Calculations on SrBaNBr (space group R-3m) with DFT (PBEsol) yield an E_form of -1.38 eV atom⁻¹.
With DFT-LDA, we obtain for In2Al2NAs3 (space group Cm) an E_form of -0.29 eV atom⁻¹.
Calculations on TaNb2TiC4 (space group P3m1) with r2SCAN meta-GGA yield an E_form of -0.33 eV atom⁻¹.
Calculations on Al3NPAs (space group P3m1) with DFT (PBEsol) yield an E_form of -0.48 eV atom⁻¹.
Calculations on Heusler Co2FeSn with HSE06 hybrid DFT yield an E_form of -0.23 eV atom⁻¹.
Calculations on Sr3CaCl4Br4 (space group Cm) with r2SCAN meta-GGA yield an E_form of -2.66 eV atom⁻¹.
With r2SCAN meta-GGA, we obtain for Cd3ZnS4 (space group R3m) an E_form of -0.84 eV atom⁻¹.
Calculations on PbGe5 (space group P63mc) with r2SCAN meta-GGA yield an E_form of 0.16 eV atom⁻¹.
In experiments on NaN3 (R-3m), the formation enthalpy is 21.3 kJ/mol (298 K). With PET-MAD-S 1.6 (machine-learned potential), we obtain for sodium azide (NaN3) (space group I4/mcm) an E_form of -0.16 eV atom⁻¹.
With DFT (PBEsol), we obtain for BeCu2SnSe4 (space group I-4) an E_form of -0.39 eV atom⁻¹.
Calculations on ScNbV2P2 (space group I4mm) with PET-OMAD-S (machine-learned potential) yield an E_form of -1.05 eV atom⁻¹.
With TM, we obtain for Mg2AgGaTe4 (space group I-42m) an E_form of -0.49 eV atom⁻¹.
Calculations on CGe12Si3 (space group P3m1) with r2SCAN meta-GGA yield an E_form of 0.18 eV atom⁻¹.
Calculations on Zn5Hg3S8 (space group P3m1) with WC (remark: doubtful: it includes the strain energy of another functional's geometry) yield an E_form of -0.58 eV atom⁻¹.
With r2SCAN meta-GGA, we obtain for Pd5Ge (space group C2/m) an E_form of -0.28 eV atom⁻¹.
With DFT (PBEsol), we obtain for Hf3TiC4 (space group P4/mmm) an E_form of -0.94 eV atom⁻¹.